Computed values

Crystal  Symmetry  Case  Method  Result
Sr6Ca6SnSi5  P-6  +1.5% biaxial strain in the (0001) plane  r2SCAN meta-GGA  E(ε) − E(0) 3.228 meV atom⁻¹; average in-plane stress (tensile positive) 1.125 GPa
fcc gold  -  +2.4% strain along the [110] axis, no transverse cell relaxation  PET-OMat-S (machine-learned potential)  E(ε) − E(0) 4.128 meV atom⁻¹; uniaxial tensile stress (negative in compression) 2.873 GPa
InGaPAs  Pmm2  +1.6% biaxial strain in the (001) plane, other dimensions held  PET-OMAD-S (machine-learned potential)  E(ε) − E(0) 5.256 meV atom⁻¹; average in-plane stress (tensile positive) 2.109 GPa
monoclinic Fe10CoPd  C2/m  +2% strain along the [010] axis, no transverse cell relaxation  PET-OMat-S (machine-learned potential)  E(ε) − E(0) 3.147 meV atom⁻¹; uniaxial tensile stress (negative in compression) 4.120 GPa